DFT results

Crystal	Space group	Theory	Remark	Energy relative to the P3m1 order [meV/atom]
ordered WS₁.₅Se₀.₅	P3̄m1	LDA	doubtful: it includes the strain energy of another functional's geometry	1.066